Task: estimate the binary-encounter-Bethe (BEB) theory on G0W0 levels//ωB97X-D3(BJ) result for gaseous GeMe3(NH2) (name: aminotrimethylgermane) (remark: not checked against measurements).
Answer: electron energy at the ionization cross section maximum 70 eV

Task: estimate the HSE06 hybrid DFT result for a Ga vacancy with added 2 H near the interface of Al2O3 on As-terminated In0.5Ga0.5As(001) (5.4 Å into the In0.5Ga0.5As from interface 1, the upper As-terminated (001) face of In0.5Ga0.5As against Al2O3) (remark: one site in one model; the defect moves or rebonds away from this site; not checked against measurements).
Answer: total binding energy with respect to 2 isolated H atoms (positive = stable), with the charge state held at +1 4.56 eV, total binding energy with respect to 2 isolated H atoms (positive = stable), with the charge state held at 0 5.35 eV, dissociation energy into 2 free H atoms, Fermi level at the VBM of In0.5Ga0.5As 4.56 eV, binding energy of 2 H atoms with respect to free atoms, positive for bound, Fermi level at the middle of the In0.5Ga0.5As band gap 5.02 eV and energy gained on binding 2 isolated hydrogen atoms, Fermi level at the CBM of In0.5Ga0.5As 5.54 eV

Q: What does B3LYP-D4/C-PCM give for the transition state in the aqueous cleavage of the W-O bond of WO2(OH)-OWO2OH (a cluster model of WO3) by water (helped by NH3) (3 further explicit waters, etchant at 1 mol/L, hydrolysis; at this point: W-O breaks) (remark: the vibrations don't confirm a saddle)?
A: The magnitude of the imaginary vibrational frequency is 25 1/cm.

Task: estimate the r²SCAN+rVV10 result for the band of the Ru-O stretch of O bonded to C and Ru (one mode per cell) at the reacting site after the step CoCp(CO)2 → Co(C5H5)(CO)* + CO* on pristine Ru(0001) (1.0 nm² cell) (remark: such values missed their lab check in r2SCAN+rVV10; the product may have lower forms).
Answer: harmonic frequency 317 1/cm and ν̃_harm with H replaced by ²H 316 1/cm

Task: estimate the RPBE//rev-vdW-DF2 result for the reaction ScCp2Cl* → ScCpCl* + (Cp)* on Al/Sc-terminated Al3Sc(111) precovered with 6.9 CH3 per nm² (2.03 nm² cell) (remark: the barrier may be far too high, as the path may not begin at the reactant's lowest pose; DFT didn't follow the whole path; it binds differently on the clean surface; the clean surface's value is doubtful).
Answer: difference in gas-referenced transition-state energy between the covered and clean surfaces (covered − clean) 2.82 eV

Q: What does r²SCAN+rVV10 give for a surface Al atom (bonded to 3 O, and to N of the adsorbate; 2.2 Å below the adsorbate-free surface's top heavy atom) beside the adsorbed product of the step O-H* + SiH(NMe2)3 → O-SiH(NMe2)2* + HNMe2 on chlorinated α-Al2O3(0001) (5.1 terminal Cl/nm², 5.1 bridging OH/nm²) (coverage 0.73 per nm²) (remark: the product may have lower forms)?
A: The minimum Al–O bond length is 1.72 angstrom, the distance from Al to its farthest bonded O neighbor is 1.80 angstrom and the Al–N(ads) bond length is 1.90 angstrom.

Q: What does r²SCAN+rVV10 give for the reaction Hf-O + HBr → Hf-Br + H-O of one molecule with one Hf-O bond in a-Hf2Si2O5N2 (at one 2.01 Å bond picked for a low transition state, with the attacked Hf bonded to 5 O and 1 N, and the leaving O to 1 Si and 2 Hf at angles of 94° and 162° to the bond, in the product) (remark: a learned potential made the glass; other bonds change too; the molecule falls apart with no barrier)?
A: The distance of the departing oxygen atom from the attacked hafnium atom is 2.51 angstrom, the distance from the molecule-derived Br to the attacked Hf site is 2.77 angstrom, the Br(molecule)–H(transferred) distance is 3.03 angstrom and the O···H distance (leaving atom to transferred atom) is 0.98 angstrom.

Task: estimate the r²SCAN-D4//ωB97X-D3(BJ) result for the gas-phase abstraction Ru(CH3)Cp(CO)2 + CH3 → Ru(CH2)Cp(CO)2 + CH4 (remark: the same calculation in ωB97M-V missed its lab check on transition metals' reaction enthalpies).
Answer: enthalpy change of the reaction at 298 K -22.9 kJ mol⁻¹

Task: estimate the G0W0@ωB97X-D3(BJ)//ωB97X-D3(BJ) result for gaseous MoS3 (name: molybdenum trisulfide) (remark: not checked against measurements).
Answer: binding energy of occupied level 1 counted down from the HOMO, degenerate levels counted once 8.9 eV, binding energy of occupied level 2 counted down from the HOMO, degenerate levels counted once 9.8 eV, binding energy of occupied level 3 counted down from the HOMO, degenerate levels counted once 10.7 eV, binding energy of occupied level 4 counted down from the HOMO, degenerate levels counted once 11.6 eV, binding energy of occupied level 5 counted down from the HOMO, degenerate levels counted once 11.8 eV and binding energy of occupied level 6 counted down from the HOMO, degenerate levels counted once 12.2 eV

Q: What does r²SCAN molecular dynamics give for the recoil ejection of HfBr2 from the surface of amorphous HfO2 with 6.7 OH per nm², then with OH replaced by Br at 6.7 per nm² (kick along the outward normal to the group HfBr2 as a whole, which has 2 Hf-O and 1 Hf-Br bonds to the surface and whose Hf lies 2.07 Å below the highest atom, 1.19 nm² cell at 0 K) (remark: not checked against measurements; a learned potential made the glass)?
A: The estimated final outward KE of escaped HfBr3O following a recoil of 11.42 eV is 0.05 eV and the estimated final outward KE of escaped HfBr2O following a recoil of 16.58 eV is 6.29 eV.

Task: estimate the PBEsol + Landauer transport result for Mg at the Σ7 (321)[-111] symmetric tilt grain boundary in fcc Rh (substituting for Rh, 1.23 solute atoms per nm²) (remark: the same calculation in r2SCAN missed its lab check on pure metals' clean boundaries; may not be converged).
Answer: ΔγGB (specific resistance change from the clean GB) 0.033 fΩ m², ASR (area-specific resistance) 0.539 fΩ m², mean electron reflectivity 55.3 % and ballistic Landauer conductance per unit area 1.026 ×10¹⁵ S/m²

Task: estimate the HISS result for As on Al's site in wurtzite AlN in P63mc (net spin 1 μB at charge +1 and 0 μB at charge 0) (remark: one charge is never the lowest (negative U); one vibration describes it poorly; other motions may carry the capture; such barriers missed their lab check, and real ones can be far lower).
Answer: Marcus-theory energy barrier to electron capture, initial charge +1 0.45 eV

Task: estimate the transition-state theory on PBEsol with r²SCAN+rVV10's prefactor result for a single adatom of Bi at a step of type A (square microfacet) on Ag(111) (remark: the same calculation in r2SCAN+rVV10 missed its lab check on barriers).
Answer: Γ_edge per path for hops along the step foot at 25 °C 1.7e+06 s⁻¹, Γ_edge per path for hops along the step foot at 100 °C 2.8e+07 s⁻¹, Γ_edge per path for hops along the step foot at 250 °C 6.5e+08 s⁻¹ and Γ_edge per path for hops along the step foot at 400 °C 3.7e+09 s⁻¹

Q: What does r²SCAN+rVV10 give for the reaction ZrCl4 → ZrCl3* + Cl* (dissociative adsorption) on bare TiO2 anatase (101) (1.16 nm² cell)?
A: The change in the cell's outward dipole with the products adsorbed, from the surface before the step is -0.40 e Å.

Task: estimate the RPBE on r²SCAN geometries result for a Sn-for-Ti substitution (Sn_Ti) in Ti2CN in I41/amd (an ordered alloy) (remark: not checked against measurements).
Answer: Sn impurity formation energy, referenced to bulk Sn and bulk Ti 6.27 eV

Task: estimate the HSE06 on r²SCAN geometries result for a Ga atom (with a share of the trapped electrons; neighbours O at 1.84, 1.96 and 2.04 Å; nearest metal In at 2.66 Å; 1.62 Å from the defect) at an O vacancy with one H 3.4 Å away (charge -1; as H on metal; the missing O was bonded to 3 In and 1 Zn; the metals nearest to the vacant site are Ga at 1.6 Å, In at 1.7 Å, In at 2.4 Å, Zn at 3.0 Å and In at 3.6 Å) in amorphous phase of In-Ga-Zn-O with 2:1:1 cation stoichiometry (remark: such values missed their lab check; a learned potential made the glass; metals trap two of the electrons, and in HSE06 such forms are almost never as stable as charge +1).
Answer: nuclear quadrupole coupling constant C_Q of ⁷¹Ga -26.5 MHz and EFG asymmetry parameter η 0.78

Q: What does TASK on r²SCAN geometries give for Ge_Ga-doped α-Ga2O3 (R-3c) at 3.12% Ga-site occupancy (1.3×10^21 cm^-3) (periodic array of neutral dopants, at the undoped r2SCAN lattice, no spin-orbit coupling) (remark: not checked against measurements)?
A: The Fermi velocity relative to that of the undoped band, corrected for supercell zone folding is 0.99, the spectral weight of the band crossing EF after unfolding is 93 %, the Ge contribution to the band at the Fermi level is 7.0 % and the replaced-atom character of the undoped band at the Fermi surface is 1.7 %.

Q: What does HSE06 hybrid DFT give for interstitial In in zinc-blende InP in F-43m (in its lowest form at each charge)?
A: The one third of the trace of the isotropic elastic dipole tensor, Tr(P)/3, in the +3 charge state with the Fermi energy at the valence-band edge (positive if the defect expands the lattice) is 14.6 eV.

Q: What does HSE06 hybrid DFT give for interstitial Ga near the a-Al2O3/a-InGa3Zn2O8 interface (2.3 Å into the amorphous InGa3Zn2O8 from interface 1, bonded to 4 O at charge +3) (remark: one site in one model; shallow levels aren't counted; includes a wider rearrangement of the stack)?
A: The Fermi-level-independent charge state in the band gap of amorphous InGa3Zn2O8 is 3 e.

Task: estimate the rev-vdW-DF2 result for InMe3 adsorbed on Co(0001), with a full layer of H in fcc hollows (coverage 1.19 per nm², intact) (remark: not checked against measurements).
Answer: adsorption energy (negative if bound) -0.56 eV

Task: estimate the r2SCAN meta-GGA result for a Ga atom (with a share of the trapped electrons; neighbours O at 1.90, 1.92 and 1.94 Å; nearest metal Zn at 2.35 Å; 1.39 Å from the defect) at an O vacancy with one H 4.1 Å away (charge -1; as H on metal; the missing O was bonded to 2 Ga and 1 Zn; the metals nearest to the vacant site are Zn at 1.3 Å, Ga at 1.4 Å, Ga at 2.5 Å, Ga at 3.3 Å and Ga at 3.7 Å) in a-Ga-Zn-O (cation ratio Ga:Zn = 2:1) (remark: such values missed their lab check; a learned potential made the glass; metals trap two of the electrons; includes a lasting rearrangement of the glass).
Answer: nuclear quadrupole coupling constant C_Q of ⁷¹Ga -26.9 MHz and EFG asymmetry parameter η 0.12

Task: estimate the LAK on r²SCAN geometries result for a Ga atom (neighbours O at 1.83, 1.84 and 1.86 Å; H at 1.61 Å; nearest metal Ga at 3.06 Å; 1.61 Å from the defect) at an O vacancy holding two H (charge +2; as one H on metal and a hydroxyl; the missing O was bonded to 2 In and 2 Ga; nearest metals Ga at 1.8 Å, Ga at 1.9 Å, In at 2.7 Å, In at 3.2 Å and Ga at 3.5 Å) in a-In-Ga-O (cation ratio In:Ga = 2:1) (remark: such values missed their lab check; a learned potential made the glass; includes a lasting rearrangement of the glass).
Answer: nuclear quadrupole coupling constant C_Q of ⁷¹Ga 13.1 MHz and EFG asymmetry parameter η 0.52

Task: estimate the DD-PBE0 result for an interstitial O2 molecule in amorphous In-Ga-Zn oxide (In:Ga:Zn = 1:3:6) (mean over sites beside voids) (remark: a learned potential made the glass; not checked against measurements; only 4 of 8 sites gave a value; it may sooner change its charge at most sites; a lower hop is often missed; one hop doesn't show how mobile it is; the sites that gave a value needn't be typical).
Answer: lowest single-hop migration barrier of O2 in charge state 0 1.95 eV

Task: estimate the optB86b-vdW on r²SCAN geometries result for a K-for-Ta substitution (K_Ta) in TaN (tantalum(III) nitride) in P-6m2 (remark: not checked against measurements; a structure wasn't relaxed in its final electronic state).
Answer: K impurity formation energy, referenced to bulk K and bulk Ta 6.81 eV

Q: What does r²SCAN molecular dynamics give for the recoil ejection of N from the surface of initially bare TiN(100), then modified (N replaced by 3 Cl: 2.8 per nm²) (kick along the outward normal to the N atom, which has 4 N-Ti bonds to the surface and lies 2.65 Å below the highest atom, 0.71 nm² cell at 0 K, one trajectory after a recoil of 11.79 eV)?
A: The force on nitrogen directed back towards the surface at 66.49 fs is 1.07 eV/Å, the force on nitrogen directed back towards the surface at 122 fs is 0.29 eV/Å, the force on nitrogen directed back towards the surface at 144.46 fs is -0.97 eV/Å, the force on nitrogen directed back towards the surface at 160.36 fs is -0.25 eV/Å and the force on nitrogen directed back towards the surface at 174.63 fs is -0.02 eV/Å.

Q: What does r²SCAN on HSE06 geometries give for a Ca-for-Ga substitution neighboring an O vacancy (Ca_Ga–V_O) in beta-gallium sesquioxide in C2/m (charge +3, spin 1, on the Ga site with 4 O at a mean 1.84 Å and the O site with 3 Ga at a mean 1.91 Å, about C1 symmetry, nucleus: Ga with 6 O at 1.92 to 2.07 Å, 2.07 Å from the atom with the most spin, mean of 2 alike)?
A: The site spin magnetisation (Voronoi-cell integration) is -0.007 electrons.

Q: What does r2SCAN meta-GGA give for an O atom (bonded to 4 Zn; 3.37 Å from the defect) at interstitial H (charge -1; as H on metal; nearest metals Zn at 1.7 Å, Zn at 1.7 Å, Zn at 2.6 Å, Zn at 2.7 Å and Zn at 2.9 Å) in a-In-Zn-O (cation ratio In:Zn = 1:2) (remark: such values missed their lab check; a learned potential made the glass; usually not the lowest form at this charge; includes a lasting rearrangement of the glass)?
A: The ¹⁷O QCC (C_Q) is -3.11 MHz and the EFG asymmetry parameter η is 0.65.

Q: What does r²SCAN+rVV10 give for a lone Co adatom on the Au-alloyed Mo(110) surface, with Au in 25% of top-layer sites (remark: functionals disagree on its spin; the added element's arrangement is assumed)?
A: The adatom–Mo bond length (shortest) at the lowest-barrier diffusion transition state is 2.37 angstrom, the height h at the TS of the most favorable hop, above the top atom of the clean surface is 1.67 angstrom, the Bader partial charge at the lowest-barrier hop's transition state is 0.13 e and the absolute Hirshfeld spin moment of the adatom at the saddle point of the easiest hop is 2.25 μ_B.

Task: estimate the ωB97M-V/SMD//B3LYP-D4 result for aqueous SiH2-Ge on an edge of a ten-atom cage cut from silicon and capped with H, as on a (100) face, with Si elsewhere (before any attack on the bond shown by the dash).
Answer: Si-Ge Wiberg bond order (bond to the leaving group) 0.99, net atomic charge of the silicon centre from intrinsic atomic orbitals 0.28 e, partial charge on the leaving germanium from intrinsic atomic orbital analysis -0.10 e, E_HOMO -9.390 eV and E_LUMO (possibly a diffuse state) 0.417 eV

Task: estimate the rev-vdW-DF2 result for the band of the antisymmetric C-H stretch of CH3 bonded to Si (5 modes per cell) at the reacting site after the step O-H* + HfCl4 → O-HfCl3* + HCl on α-cristobalite SiO2(101) with 2.4 OSiMe3 and 2.4 OH per nm² (1.6 nm² cell) (remark: such values missed their lab check in r2SCAN+rVV10; one of several forms of this termination; the product may have lower forms).
Answer: intensity-weighted mean harmonic frequency 3027 1/cm

Q: What does r²SCAN+rVV10 with PBEsol's Born charges and ε∞ give for RP Sr5Ti4O13 ((001) film clamped to the lattice of LaNiO3, space group Ccce, the ideal Ruddlesden-Popper cell's axes a ≤ b, single domain at 0 K and fixed strain) (remark: this method missed its lab check)?
A: The mean static relative permittivity is 81.4, the total (electronic + ionic) out-of-plane dielectric constant is 78.2, the total (electronic + ionic) dielectric constant along a is 82.9, the static dielectric tensor component εbb is 82.9 and the static dielectric constant along c is 78.2.

Q: What does r2SCAN meta-GGA give for RuSi in Pm-3m (in uniaxial strain normal to (100), lateral lattice held) (remark: run without spin, though a magnetic state lies lower at the highest stress)?
A: The minimum acoustic wave modulus ρv_min² (6% strain in tension) is 42.3 GPa and the minimum acoustic wave modulus ρv_min² (9% strain in tension) is 22.8 GPa.